Computed values

| crystal | symmetry | system | method | remark | result |
|---|---|---|---|---|---|
| monoclinic hafnia | - | titanium at an interstitial site (Ti(i)), in the lowest form on its migration path | DFT-PBEsol | not checked against measurements | relaxation volume at charge +2, Fermi level at the top of the valence band 4.9 Å^3; relaxation volume of the defect with charge +2, electron chemical potential at the CBM 7.9 Å^3 |
| bcc Fe | Im-3m | In on Fe's site | RPBE | this method missed its lab check | relaxation volume 12.3 Å^3; biaxial strain coefficient of the formation energy, (110) plane, tensile strain positive -151 meV/%; strain derivative of the defect formation energy under uniaxial tension along [100] -40 meV/% |
| diamond cubic Si | Fd-3m | B on Si's site next to interstitial F, in its lowest form at each charge | DFT (r2SCAN) | - | relaxation volume of the defect with charge 0 -5.0 Å^3; biaxial strain coefficient of the defect formation energy ((001) plane, tensile positive), lowest value over all orientations, charge state 0 28 meV/%; (dE_f/dε_∥)_max over orientations, (001) biaxial strain, tension positive, q = 0 44 meV/%; dE_f/dε for uniaxial stress ∥ [110] (ε > 0 in tension, q = 0, min. over orientations) -33 meV/%; strain derivative of the defect formation energy for uniaxial stress along [110] (tensile strain positive), charge state 0, maximum over defect orientations 67 meV/% |
| 4H-SiC | P63mc | W on Si's site, in its lowest form at each charge | DFT (r2SCAN) | not checked against measurements | relaxation volume at charge +2, Fermi level at the top of the valence band 5.7 Å^3; relaxation volume of the defect with charge +2, electron chemical potential at the CBM 6.5 Å^3; dE_f/dε_∥ ((001) biaxial strain, tension positive, charge state +2, E_F = E_VBM) -258 meV/%; linear coefficient of E_f(ε) for uniaxial stress in the [100] direction, ε > 0 in tension, charge state +2, ε_F at the VBM -103 meV/% |
| tetragonal germania | - | cobalt on the germanium site (Co(Ge)), in its lowest form at each charge | DFT (r2SCAN) | not checked against measurements | relaxation volume at charge -1, Fermi level at the top of the valence band 0.3 Å^3; relaxation volume of the defect with charge -1, electron chemical potential at the CBM -7.9 Å^3; dE_f/dε_∥ ((001) biaxial strain, tension positive, charge state -1, E_F = E_VBM) -3 meV/%; linear coefficient of E_f(ε) for uniaxial stress in the [100] direction, ε > 0 in tension, charge state -1, ε_F at the VBM -1 meV/% |
| sinoite (disilicon dinitride oxide) | - | hydrogen at an interstitial site (H(i)), in its lowest form at each charge | DFT (r2SCAN) | not checked against measurements | relaxation volume at charge -1, Fermi level at the top of the valence band 6.2 Å^3; relaxation volume of the defect with charge -1, electron chemical potential at the CBM -4.5 Å^3; dE_f/dε_∥ ((001) biaxial strain, tension positive, charge state -1, E_F = E_VBM) -116 meV/%; linear coefficient of E_f(ε) for uniaxial stress in the [100] direction, ε > 0 in tension, charge state -1, ε_F at the VBM -83 meV/% |
| alpha-quartz SiO2 | P3221 | Se on O's site, in its lowest form at each charge | DFT (r2SCAN) | not checked against measurements | relaxation volume at charge +1, Fermi level at the top of the valence band 20.2 Å^3; relaxation volume of the defect with charge +1, electron chemical potential at the CBM 35.2 Å^3 |
| rock salt magnesium oxide | - | silver on the magnesium site (Ag(Mg)), in its lowest form at each charge | hybrid DFT (HSE06) | not checked against measurements | relaxation volume at charge +1, Fermi level at the top of the valence band 5.7 Å^3; relaxation volume of the defect with charge +1, electron chemical potential at the CBM 16.0 Å^3 |
| zinc blende SiGe | - | antimony at an interstitial site (Sb(i)), an ordered alloy, in the lowest form on its migration path | DFT (r2SCAN) | a rival form or path lies close; not checked against measurements | relaxation volume at charge -1, Fermi level at the top of the valence band 27.1 Å^3; relaxation volume of the defect with charge -1, electron chemical potential at the CBM 29.9 Å^3 |
| hcp titanium | - | single vacancy (V(Ti)) | RPBE | the same calculation in PBEsol missed its lab check | relaxation volume -6.5 Å^3; biaxial strain coefficient of the formation energy, (001) plane, tensile strain positive 35 meV/%; strain derivative of the defect formation energy under uniaxial tension along [100] 11 meV/% |
| ruthenium(IV) oxide | P4_2/mnm | hydrogen hopping between interstitial positions, at the highest saddle for diffusion along [001], H next to 2 O | DFT (r2SCAN) | run without spin, though r2SCAN would give the crystal moments; rough, from a coarse k-mesh | relaxation volume 3.0 Å^3 |
| β-silicon nitride | P6_3/m | osmium on the silicon site (Os(Si)), in its lowest form at each charge | DD-r2SCAN | not checked against measurements | relaxation volume of the defect with charge 0 6.8 Å^3; formation energy sensitivity to equibiaxial tensile strain in the (001) plane for the defect with charge 0, ∂E_form/∂ε -122 meV/%; dE_f/dε for uniaxial stress ∥ [100] (ε > 0 in tension, q = 0, min. over orientations) -110 meV/%; strain derivative of the defect formation energy for uniaxial stress along [100] (tensile strain positive), charge state 0, maximum over defect orientations 20 meV/% |